Simulation summary

Rb₃NiO₂ (space group #92), neutral Rb vacancy defect (4-fold site), supercell size: 24 atoms by r²SCAN → total spin magnetic moment of the cell 5 Bohr magnetons, largest atomic spin magnetic moment 1.046 Bohr magnetons
Sc2HfB6 (space group P6/mmm), (10-10) surface, 9.4 Å film by r²SCAN+SOC → calculated VBM–CBM gap 0.0 eV
MgCd₂Cl₆, sheet by HSE → IP 8.9 eV
BaGe₇P₁₂ (space group #148) by r²SCAN → enthalpy of formation -0.2 eV/atom